DFT results

Within r²SCAN ΔSCF on r²SCAN+rVV10 geometries, a B atom (bonded to 4 H, and to Si of the surface) of intact adsorbed BH3 on Si(111):H with a single H on every topmost Si atom (0.87 nm⁻² coverage) (remark: its lab check passed, but had no case like this) is found to have a core-level B 1s binding energy (from the vacuum level of the adsorbate-free surface, calibrated to one measured line) of 192.94 eV. Within r²SCAN ΔSCF on r²SCAN+rVV10 geometries, a B atom (bonded to 3 C, and to 3 Ru of the surface) of intact adsorbed BMe3 on adsorbate-free Ru (0001) facet (0.99 nm⁻² coverage) (remark: its lab check passed, but had no case like this) is found to have a core-level B 1s binding energy (from the Fermi level, calibrated to one measured line) of 188.68 eV. A B atom (in BCl2; bonded to 2 Cl, and to C of the surface) of reacted BCl3 (split into BCl2 (on C) and Cl (on C)) on bare diamond(100), with symmetric dimers (2×1) (coverage 0.99 per nm²) was studied in HSE06 ΔSCF on r²SCAN+rVV10 geometries (remark: its lab check passed, but had no case like this; other products may be lower; less sure, as electrons probably drifted into a level that the hole pulls down), where its core-level B 1s binding energy (from the vacuum level of the adsorbate-free surface, calibrated to one measured line) equals 197.53 eV. An added B atom (bonded to 1 O at 1.33 Å and 2 Si at 2.04 to 2.05 Å; 1.1 Å into the Si from the interface) at a Si dangling bond (backed by two Si and one O) with B in place of the Si (charge 0; 1.1 Å into the Si from the interface) in a stack of HfO₂/Si(001) was studied in PBEsol ΔSCF on HSE06 geometries (remark: atoms' shifts narrowly missed their lab check; one small model of the interface), where its core-level B 1s binding energy (from the valence band maximum of Si, calibrated to one measured line) equals 190.05 eV.